| Formula | Space group | Method | EFG Vzz (Zn) [×10²¹ V/m²] | EFG asymmetry (Zn) | Modulus of the zinc nuclear quadrupole coupling e²Qq/h [MHz] | Zn NQR frequency ν_NQR (highest line) [MHz] |
|---|---|---|---|---|---|---|
| Mg3ZnO4 | Pmmm | r2SCAN | 0.44 | 0.63 | 1.31 | 0.367 |